{"compound": "HfZrO4", "space_group": "Pc, monoclinic", "system": "C_O–C_O center, polar orthorhombic phase, Hf and Zr in alternate (001) planes, charge +1, spin 1/2, on the O site with 2 Hf and 2 Zr at a mean 2.19 Å and the O site with 2 Hf and 2 Zr at a mean 2.19 Å, about C1 symmetry, nucleus: O with 2 Hf at 2.11 to 2.24 Å and 2 Zr at 2.12 to 2.37 Å, 3.5 Å from the atom with the most spin", "method": "r2SCAN on HSE06 geometries", "remark": "this charge is never the stable one; in a test radical the isotropic part was over 25% off the all-electron value", "isotropic hyperfine parameter a for ¹⁷O [MHz]": -13.5, "electron–nuclear dipolar coupling constant T for ¹⁷O (A∥ = A_iso + 2T) [MHz]": -3.63}
{"compound": "gas-phase abstraction by CH3 from Ru(cymene)(tmm), giving Ru(cyclo[C(CH(CH2)(CH3))CHCHC(CH3)CHCH])(tmm) and CH4", "system": "cymene: p-cymene, tmm: trimethylenemethane", "method": "ωB97X-D3(BJ)", "entropy of the doublet transition state relative to the separated reactants at 298 K and 1 bar [J/(mol K)]": -136.8, "ZPE correction to the doublet barrier height measured from the isolated reactants [kJ mol⁻¹]": -3.5}
{"compound": "Ni3Si", "space_group": "Pm-3m, cubic", "system": "La_Ni, rich limits from the elemental reference phases or the onset of spontaneous vacancy formation, neglecting secondary compound phases", "method": "RPBE on r2SCAN geometries", "remark": "not checked against measurements", "heat of solution of bulk lanthanum at the Ni-rich limit [eV]": 3.63, "heat of solution of bulk lanthanum at the Si-rich limit [eV]": 3.06}
{"compound": "monoclinic HfO2", "space_group": "P21/c", "system": "Sn on Hf's site next to W on Hf's site, charge 0, spin 1, about C1 symmetry, nucleus: Hf with 7 O at 2.05 to 2.25 Å, 3.42 Å from the atom with the most spin", "method": "HSE06 hybrid DFT", "remark": "hardly checked against measurements for such a metal; the isotropic part lacks core polarization", "¹⁷⁷Hf Fermi contact hyperfine interaction [MHz]": 8.09, "¹⁷⁷Hf anisotropic hyperfine parameter b (A∥ = a + 2b) [MHz]": 0.28}
{"compound": "hydroxylated anatase TiO2(001), with 4.7 terminal OH per nm²", "system": "Ga atom (bonded to 3 C, and to O of the surface) of intact adsorbed GaMe3, coverage 0.78 per nm²", "method": "r2SCAN on r2SCAN+rVV10 geometries", "remark": "the real surface's full reconstruction is left out", "ground-state QTAIM charge of Ga [e]": 1.35, "final-state partial charge on Ga from Bader analysis, including the charge of the core hole [e]": 1.64, "increase in the adsorbate's Bader electron population with the core hole (an overestimate of the charge transfer)": 0.14}
{"compound": "amorphous In-Ga-Zn oxide (In:Ga:Zn = 1:1:2)", "system": "O atom (of a hydroxyl; neighbours Zn at 1.94 Å (which has 4 O), Zn at 2.14 Å (5 O), Zn at 2.16 Å (4 O); H at 0.967 Å; 0.97 Å from the defect) at interstitial H (charge +1; as a hydroxyl; nearest metals Zn at 2.5 Å, Zn at 2.6 Å, Zn at 2.6 Å, Zn at 2.9 Å and Zn at 3.0 Å), 1 eV broadening, energy scale calibrated to ZnO's measured peak", "method": "r2SCAN with a full core hole", "remark": "such values missed their lab check; a learned potential made the glass; includes a lasting rearrangement of the glass", "oxygen K-edge XAS onset (0.25 Mb cross-section threshold) [eV]": 533.14, "E_centroid (O K-edge XAS, 528–548 eV) [eV]": 539.37, "O K-edge XAS peak position (1st of 3 peaks) [eV]": 535.9, "O K-edge absorption peak energy (2nd of 3 peaks) [eV]": 543.5, "hν at O K-edge XAS peak 3 of 3 [eV]": 546.0}
{"compound": "MoP", "space_group": "P-6m2, hexagonal", "system": "WC prototype, fully relaxed shear in the (0001)[1-100] slip system", "method": "r2SCAN meta-GGA", "small-strain shear modulus [GPa]": 175}
{"compound": "amorphous SiC:H with a hydrogen content of 42 at.% (simulation cell Si40C44H60)", "system": "reaction Si-CH3 + HBr → Si-Br + CH4 of one molecule with one Si-CH3 bond, one Si–C bond (1.88 Å, chosen for a low saddle-point energy), Si under attack 4-fold coordinated by C, leaving C shared by 3 H and 1 Si at 106°, 108° and 120° to the bond", "method": "PBE0-D3(BJ) on r2SCAN+rVV10 geometries", "remark": "the glass is a bond-switching model", "calculated HOMO–LUMO gap at Γ of the initial molecule-free cell [eV]": 4.47, "calculated supercell band gap at Γ with the unreacted molecule nearby [eV]": 4.46, "calculated zone-center band gap of the transition-state supercell [eV]": 4.37, "calculated product-state energy gap of the cell at the Gamma point [eV]": 4.42}
{"compound": "ZB InP", "system": "In_P, charge -1, spin 1/2, about Cs symmetry, nucleus: P with 4 In at 2.54 to 2.57 Å, 4.32 Å from the atom with the most spin", "method": "r2SCAN on HSE06 geometries", "∫(ρ↑ − ρ↓) dV over the atom's Voronoi cell [electrons]": 0.039}
{"compound": "zinc-blende SiGe", "space_group": "F-43m", "system": "Mn on Si's site, an ordered alloy, charge 0, spin 3/2, about C3v symmetry, nucleus: Si with 4 Ge at 2.38 to 2.40 Å, 3.92 Å from the atom with the most spin, mean of 3 alike", "method": "PBEsol on HSE06 geometries", "remark": "may be spin-contaminated; sensitive to the k-mesh; the isotropic part lacks core polarization", "²⁹Si isotropic hyperfine coupling constant [MHz]": -5.54, "²⁹Si anisotropic hyperfine parameter b (with A∥ = a + 2b) [MHz]": -0.30}
{"compound": "antiferrodistortive SrTiO3", "system": "Au_Ti, in the q = -1 charge state", "method": "r2SCAN meta-GGA", "remark": "such values missed their lab check, which had only other elements", "mean Sr 3d BE shift vs. defect-free bulk in the initial-state approximation (4 atoms 3.4 Å from the defect centre, lower-valued of 2 groups at this distance) [eV]": -0.06, "Sr 3d BE(defective) − BE(pristine), initial state only, 4-atom mean for the higher-valued of 2 kinds of site at 3.4 Å from the defect centre [eV]": 0.09, "initial-state Ti 2p BE shift vs. pristine bulk (one atom, 3.9 Å from defect center) [eV]": 0.04, "Ti 2p core-electron binding energy shift ΔCEBE referenced to defect-free bulk (initial-state model, mean of 2 atoms at a distance of 4.0 Å from the defect centre) [eV]": -0.69}
{"compound": "SiH4 adsorbed on Si-terminated IrSi(011) (axes b < a < c) precovered with 8.9 Cl per nm²", "system": "1.57 nm² cell", "method": "rev-vdW-DF2", "remark": "this method missed its lab check on clean surfaces", "chemisorption or physisorption energy (negative if bound) [eV]": -0.19}
{"compound": "indium zinc oxide (amorphous, 1 In per 3 Zn)", "system": "O atom (bonded to 1 In and 3 Zn; 3.19 Å from the defect) at an O vacancy (charge +2; the missing O was bonded to 1 In and 3 Zn; nearest metals Zn at 2.2 Å, Zn at 2.2 Å, In at 2.6 Å, Zn at 2.6 Å and Zn at 3.5 Å)", "method": "HSE06 on r2SCAN geometries", "remark": "such values missed their lab check; a learned potential made the glass", "¹⁷O QCC (C_Q) [MHz]": -3.65}
{"compound": "β-Ga2O3", "space_group": "C2/m, monoclinic", "system": "Ca_Ga–In_Ga center, charge -1, on the Ga site with 6 O at 1.94 to 2.07 Å, atom: O with 2 Ga at 1.83 to 2.00 Å, 1 In at 2.17 Å and 1 Ca at 2.27 Å, 2.2 Å from the defect", "method": "HSE06 ΔSCF on r2SCAN geometries", "remark": "such values missed their lab check", "ΔE_B(O 1s) relative to the same site in the perfect lattice [eV]": -0.81, "O 1s BE shift referenced to the mean over O sites in the pristine host [eV]": -0.71}
{"compound": "β-Si3N4(0001) termination carrying 6.0 NH2 + 6.0 NH per nm²", "system": "Cl atom (bonded to Nb; accepting 2 H bonds from N; one of 5 alike) of intact adsorbed NbCl5, surface coverage 0.67 nm⁻²", "method": "r2SCAN ΔSCF on r2SCAN+rVV10 geometries", "remark": "not checked against measurements", "Cl 2p3/2 CLS, initial-state component, relative to Cl bonded to Nb in NbCl5(g), 5-atom mean [eV]": -1.65}
{"compound": "Rh", "space_group": "Fm-3m, cubic", "system": "Bi diffusion by exchange with a vacancy, substituting for Rh, as a complex with a vacant Rh site", "method": "RPBE on r2SCAN geometries", "remark": "not checked against measurements", "migration energy for three-dimensional diffusion [eV]": 1.82, "highest transition-state energy among the impurity hops, referenced to the ground-state impurity–vacancy complex [eV]": 0.65, "vacancy–solute binding energy, positive for attraction [eV]": 0.63}
{"compound": "Nb2N", "space_group": "P-31m, trigonal", "system": "Au_Nb", "method": "PBEsol on r2SCAN geometries", "remark": "not checked against measurements", "defect formation energy of dissolved Au, chemical potentials fixed by bulk Au and bulk Nb [eV]": 3.28}
{"compound": "F_O defect in a-In-Ga-O (In/Ga = 1/2)", "system": "threefold O site in the pristine host, with Ga at 1.83 Å and In at 2.06 and 2.15 Å", "method": "DD-PBE0", "remark": "a learned potential made the glass; not checked against measurements; one site in one model; one of its charges may have a lower form; it settled at another place or with other bonds; includes a lasting rearrangement of the glass", "E_c − ε(+1/-1) [eV]": 0.25}
{"compound": "a-In–Ga–Zn–O with cation ratio In:Ga:Zn = 1:3:2", "system": "Zn atom (bonded to 4 O; 3.89 Å from the defect) at an O vacancy with one H 2.1 Å away (charge -1; as H on metal; the missing O was bonded to 1 In, 1 Ga and 1 Zn; the metals nearest to the vacant site are Zn at 1.5 Å, Ga at 1.6 Å, In at 2.4 Å, Ga at 3.1 Å and Zn at 3.3 Å)", "method": "r2SCAN meta-GGA", "remark": "not checked against measurements; a learned potential made the glass; the structure isn't a minimum in HSE06; metals trap two of the electrons, and in HSE06 such forms are almost never as stable as charge +1; without the cell's charged background, about 0.2 eV higher per unit of positive charge; with the core hole its sign may differ", "Zn 1s XPS binding energy shift (initial-state approximation) referenced to the mean of all Zn sites in the defect-free film [eV]": 0.14, "initial-state chemical shift of the Zn 1s XPS binding energy from the same atom's defect-free value [eV]": -0.09}
{"compound": "Co", "space_group": "Fm-3m, cubic", "system": "Si solute atom at the (111) surface, surface: vicinal (332) (unreconstructed), step: B (close-packed, triangular microfacet), terrace width: 11.3 Å, coverage: 1 Si/7.3 Å of step, configuration: step-attached adatom", "method": "r2SCAN+rVV10 on rescaled PBEsol geometries", "local magnetic moment on Si [μ_B]": 0.0}
{"compound": "TS for gas-phase activation of CH4 by CuI via oxidative addition to form CuH(CH3)I", "system": "reaction in the triplet state", "method": "ωB97X-D3(BJ)", "magnitude of the imaginary wavenumber [1/cm]": 1315, "Σq_Hirshfeld (atoms of reactant 1) [e]": 0.09, "net unpaired spin population on the atoms from the first reactant": 1.19}
{"compound": "α-quartz SiO2", "space_group": "P3221", "system": "P on Si's site next to a vacancy of Si, net spin 1 μB at charge -2 and 0 μB at charge -3, in a metastable form at charge -2", "method": "DD-r2SCAN", "remark": "one charge is never the lowest (negative U); an unsure charge correction; such values missed their lab check", "vertical emission energy for recombination of a conduction band electron with the defect in charge state -2 [eV]": 2.32, "vertical absorption energy for exciting an electron from the defect at charge -3 to the conduction band [eV]": 5.24, "vertical PL energy, valence band hole captured by the defect at q = -3 [eV]": 5.34, "vertical photoionisation energy for hole release from charge state -2 [eV]": 8.26}
{"compound": "an As vacancy near the interface of Al2O3 on cation-terminated In0.5Ga0.5As(001)", "system": "4.9 Å into the In0.5Ga0.5As from interface 1, the upper cation-terminated (001) face of In0.5Ga0.5As against Al2O3, at a site bonded to 2 Ga + 2 In, Fermi level at the VBM of In0.5Ga0.5As, against grey As", "method": "HISS", "remark": "one site in one model; includes a wider rearrangement of the stack; not converged with the cell's size; not checked against measurements", "defect formation energy in charge state 0 [eV]": 3.35}
{"compound": "W2N", "space_group": "I41/amd, tetragonal", "system": "freestanding 0.48-nm-diameter nanowire oriented along the [110] direction, W6N3 per period, 9 atoms in total", "method": "RPBE on rescaled r2SCAN geometries", "remark": "this method missed its lab check on elements' work functions; partly reconstructed from the ideal cut", "electron work function [eV]": 3.79}